DFT results

We ran r2SCAN+rVV10 on TaSn2FeO8 (Immm, orthorhombic) (remark: not the ground state) and found that its formation energy is -2.2 eV per atom.
When CuMoO4 (Cmcm) is calculated with HLE16 (remark: doubtful), the hole effective mass (harmonic mean over directions) is 5.837 m₀.
When MnAl (Pm-3m) (+1.6% biaxial strain in the (001) plane) is calculated with HSE06 (remark: doubtful), the V/N is 15 Å³ per atom.
When SnCu2S2Te (Imm2, orthorhombic) is calculated with mBEEF (remark: doubtful: it includes the strain energy of another functional's geometry), the formation energy is -0.3 eV per atom.
When CuMoTi6 (Pmmm, orthorhombic) is calculated with MACE-MPA-0 (machine-learned potential), the V/N is 16 Å³ per atom.
We ran LDA on GaPbF5 (C2/c, monoclinic) and found that its calculated band gap is 4.2 eV.
We ran RPA@r2SCAN on CO2 (Pbcn, orthorhombic) and found that its formation energy is -1.4 eV per atom.
When Al4GaN5 (I4/m, tetragonal) (-4.5% [100] uniaxial strain) is calculated with DD-r2SCANH, the calculated min. direct gap is 6.173 eV.
When W2B3 (Imm2, orthorhombic) ((100)-plane biaxial strain: +1%, cell clamped out of plane) is calculated with SevenNet-0 (machine-learned potential), the ΔE vs. the undeformed cell is 3.194 meV/atom and the mean in-plane normal stress in the tension-positive convention is 4.915 GPa.
When TiSc2As3 (P-3m1, trigonal) is calculated with MACE-MPA-0 (machine-learned potential), the bulk elastic modulus is 89 GPa.
We ran r2SCAN on Ac2SeTeF2 (P-3m1, trigonal) and found that its bulk elastic modulus is 73 GPa.
When As4S3 (R-3m, rhombohedral) is calculated with r2SCAN+rVV10 (remark: doubtful: two programs disagree under rev-vdW-DF2), the c is 39.79 Å.